monoclinic HfO2 [P21/c, monoclinic], C_O-Lu_Hf associate, charge +2, spin 1/2, on the O site with 3 Hf at a mean 2.08 Å, about C1 symmetry, nucleus: C with 2 O at 1.37 to 1.41 Å, 2 Hf at 2.30 to 2.50 Å and 1 Lu at 2.65 Å, part of the defect and with the most spin by r2SCAN on HSE06 geometries -> ∫(ρ↑ − ρ↓) dV over the atom's Voronoi cell 0.537 electrons
4H-SiC, complex formed by carbon-site sulfur and silicon-site vanadium, 4H polytype, charge 0, spin 3/2, on the quasi-cubic site of C and the quasi-cubic site of Si, about Cs symmetry, nucleus: Si with 4 C at 1.83 to 1.93 Å, 2.71 Å from the atom with the most spin, mean of 2 alike by DD-PBE0 on HSE06 geometries -> ∫(ρ↑ − ρ↓) dV over the atom's Voronoi cell 0.030 electrons